Simulation summary

Formula & Space group & System & Method & Remark & Result & observed \\
\hline
cesium lithium zinc selenide (CsLiZnSe$_{2}$) & I-4m2 & - & r2SCAN & - & density 4.641 g/cc; mean nearest-neighbor separation 2.769 Å; unit-cell parameter a 4.205 Å; unit-cell parameter c 14.70 Å; average Se-site bond length (4 nearest neighbors) 2.526 Å & - \\
GaAlNSb & Pmn21 & - & r2SCAN & doubtful: it relaxed to a cell whose proportions differ from the given one's by over 8% & lowest zone-center optical phonon frequency (negative if imaginary) 31.52 cm^-1 & - \\
SrYPt2Zn2 & P-3m1 & - & PBEsol & - & G$_{H}$ 22.54 GPa; Hill-averaged Young's modulus 61.48 GPa; C11 127.5 GPa; C12 88.77 GPa; C13 54.55 GPa; C33 75.96 GPa & - \\
Bi2 Sb1 Sc3 & P-3m1 & same cell size and shape as Y$_{3}$SbBi$_{2}$ & r2SCAN+SOC & - & DOS within ~0.2 eV of E$_{F}$ 0.192 states/eV per atom & - \\
ordered Cd$_{0.5}$Zn$_{0.5}$GeBi$_{2}$ & I-4 & - & MACE-MPA-0 (machine-learned potential) & without LO-TO splitting & highest optical phonon frequency at Γ 168 cm^-1 & - \\
cobalt monoboride & P6$_{3}$/mmc & same cell size and shape as PtB & HSE06 & - & calculated energy gap 0.00 eV & unstrained CoB (Pnma): band gap = 0 eV (a metal, no gap) \\
intermetallic NbAlCo$_{4}$ & F-43m & - & PBEsol+DMFT & - & long-time d-shell moment in the paramagnet (maximum over sites) 0.247 μB; largest instantaneous d-shell magnetic moment 1.743 μB; mass enhancement factor 1.464 & - \\
Br4 I2 In1 Na1 Sr2 & P1 & - & PBEsol & - & bulk elastic modulus 17 GPa & - \\